rhombohedral indium oxide, carriers: electrons by full matrix elements in PBEsol, on HSE06's bands → electron mobility calculated with full electron–phonon matrix elements 480 cm²/Vs
chalcopyrite magnesium germanium arsenide, carriers: electrons by full matrix elements in PBEsol, on HSE06's bands → electron mobility calculated with full electron–phonon matrix elements 3700 cm²/Vs